## rhombohedral NiFeGa2S5 (R3m)
r²SCAN+rVV10 results
formation enthalpy: -0.67 eV atom⁻¹

## hexagonal Zr2Nb3Ga3Sn (P6_3/mcm)
GGA-PBE results
formation enthalpy: -0.25 eV atom⁻¹

## monoclinic YNi3ZnAl (P2/m)
r²SCAN results
formation enthalpy: -0.49 eV atom⁻¹

## K5NiGe2O8 (Cc)
r²SCAN+U results
formation enthalpy: -1.77 eV atom⁻¹

## cubic YF3 (Pm-3m)
r²SCAN results
formation enthalpy: -4.38 eV atom⁻¹
measured: YF3 (Pnma): formation enthalpy = -1718.8 kJ/mol, or -4.4535 eV/atom (298 K)

## monoclinic LaThPS3 (P2_1/m)
r²SCAN results
formation enthalpy: -2.05 eV atom⁻¹

## orthorhombic CuAuI2 (Cmme)
r²SCAN+D3 results
formation enthalpy: -0.08 eV atom⁻¹

## tetragonal CsNa2H3 (I4/mmm)
r²SCAN results
formation enthalpy: -0.27 eV atom⁻¹

## ThPtGe (P63/mmc), no spin
r²SCAN+rVV10 results
formation enthalpy: -1.18 eV atom⁻¹

## cubic ordered LiMg0.5Hg0.5 (F-43m)
r²SCAN results
formation enthalpy: -0.29 eV atom⁻¹

## monoclinic Nb2FeSi2 (C2/m)
r²SCAN results
formation enthalpy: -0.56 eV atom⁻¹

## monoclinic AgCdF5 (C2/c), no spin
r²SCAN results
formation enthalpy: -1.69 eV atom⁻¹

## monoclinic Na2PtP2 (P2_1/c)
r²SCAN+rVV10 results
formation enthalpy: -0.69 eV atom⁻¹

## tetragonal Hg2Cl (I4/mmm)
r²SCAN+D3 results
formation enthalpy: -0.46 eV atom⁻¹

## tetragonal MgMn4BeAs4 (P-4m2)
r²SCAN results
formation enthalpy: -0.42 eV atom⁻¹

## orthorhombic LiCeCo (Pnma)
r²SCAN results
formation enthalpy: 0.02 eV atom⁻¹

## monoclinic MgFeInS4 (P2_1/m)
r²SCAN results
formation enthalpy: -0.89 eV atom⁻¹

## CoNiSi (Pnma)
r²SCAN results
formation enthalpy: -0.41 eV atom⁻¹

## cubic Cs2AgFeCl6 (Fm-3m)
r²SCAN+rVV10 results
formation enthalpy: -1.63 eV atom⁻¹

## P (R-3m)
optB86b-vdW results
formation enthalpy: 0.13 eV atom⁻¹
measured: P (red, triclinic): formation enthalpy = -17.6 kJ/mol (298 K)

## rhombohedral Bi2HgTe3 (R-3m)
r²SCAN+rVV10 results
formation enthalpy: -0.18 eV atom⁻¹

## Li2ZnGe (Pmmn)
r²SCAN results
formation enthalpy: -0.28 eV atom⁻¹

## hexagonal Ca(OH)Cl (P6_3mc)
optB86b-vdW results
formation enthalpy: -2.30 eV atom⁻¹

## trigonal K3Nb3V2O14 (P-3m1)
r²SCAN+rVV10 results
formation enthalpy: -2.68 eV atom⁻¹